Calculated properties

MoSbO₅ (No. 14), 121Sb Mössbauer effect
functional: r²SCAN
quadrupole coupling (Sb): 4.25 mm/s
field gradient Vzz (Sb): -9.69 ×10²¹ V/m²
field gradient's asymmetry (Sb): 0.23

PuSbO₅ (No. 15), 121Sb Mössbauer effect
functional: r²SCAN
quadrupole coupling (Sb): 7.51 mm/s
field gradient Vzz (Sb): -17.1 ×10²¹ V/m²